hexagonal MoNbN2(11-20) surface (space group P-6m2) (4.4 Å film) was studied in PBEsol, where its surface energy equals 2.17 J m⁻².